Simulation summary

InGaZnO4 (R3m) with Al on 4% of the In sites (4.9×10²⁰ cm⁻³), crystal with Ga and Zn in separate layers, periodic array of neutral dopants, at the undoped r2SCAN lattice, no spin-orbit coupling | LAK on r2SCAN geometries (remark: not checked against measurements) | number of free carriers per dopant atom in the host bands 0.00
W-doped β-Ga2O3 (C2/m, 1.67% of Ga sites substituted, 6.3×10²⁰ cm⁻³), periodic supercell, dopant charge state q = 0, site next to 6 O, undoped r2SCAN cell parameters, site point group m, SOC not included | TASK on r2SCAN geometries (remark: not checked against measurements; one dopant per cell can't show mixed charge states) | number of free carriers per dopant atom in the host bands 0.00
Sn-substituted Si3Ge (P-4m2, 6.25% of Ge atoms replaced, dopant density 7.5×10²⁰ cm⁻³), ordered alloy, neutral dopants in a periodic supercell, undoped r2SCAN lattice parameters, without SOC | HSE06 on r2SCAN geometries (remark: not checked against measurements) | number of free carriers per dopant atom in the host bands 0.00 | calculated E_C − E_V of the undoped host 0.908 eV | calculated bandgap from the top of the filled bands to the bottom of the empty bands in the doped cell, on the sampled k-mesh 0.876 eV
SiGe (F-43m) with N on 6.25% of the Si sites (1.5×10²¹ cm⁻³), ordered alloy, periodic array of neutral dopants, at the undoped r2SCAN lattice, no spin-orbit coupling | r2SCAN (remark: not checked against measurements; one dopant per cell can't show mixed charge states) | number of free carriers per dopant atom in the host bands 0.00
InGaZnO4 (R3m) with Ca on 6.25% of the Zn sites (7.7×10²⁰ cm⁻³), crystal with Ga and Zn in separate layers, periodic array of neutral dopants, at the undoped r2SCAN lattice, no spin-orbit coupling | r2SCAN (remark: not checked against measurements) | number of free carriers per dopant atom in the host bands 0.00
SnO2 (P42/mnm) heavily doped with Zr to 1.1×10²¹ cm⁻³ (4.17% substitution of Sn), neutral dopants arranged periodically, fixed undoped r2SCAN cell, without spin-orbit interaction | TASK on r2SCAN geometries (remark: not checked against measurements) | number of free carriers per dopant atom in the host bands 0.00
InGaZnO4 (R3m) with Sr on 25% of the Zn sites (3.1×10²¹ cm⁻³), crystal with Ga and Zn in separate layers, periodic array of neutral dopants, at the undoped r2SCAN lattice, no spin-orbit coupling | HSE06 on r2SCAN geometries (remark: not checked against measurements) | number of free carriers per dopant atom in the host bands 0.00 | calculated E_C − E_V of the undoped host 2.996 eV
β-Ga2O3 (C2/m) with Sb on 1.67% of the Ga sites (6.3×10²⁰ cm⁻³), periodic array of neutral dopants, site beside 6 O, at the undoped r2SCAN lattice, site symmetry m, no spin-orbit coupling | TASK on r2SCAN geometries (remark: not checked against measurements; another form is close in energy, and other methods may prefer it; one dopant per cell can't show mixed charge states) | number of free carriers per dopant atom in the host bands 0.00